α-Al2O3 (R-3c), Tc on Al's site, charge +3, spin 1/2, about C1 symmetry, nucleus: Al with 6 O at 1.84 to 1.95 Å, 3.35 Å from the atom with the most spin by hybrid DFT (HSE06) (remark: the isotropic part lacks core polarization) => smallest-magnitude principal component of A(²⁷Al) 6.42 MHz, intermediate-magnitude principal component of A(²⁷Al) 6.70 MHz, aluminum-27 A-tensor principal value with the largest magnitude 11.2 MHz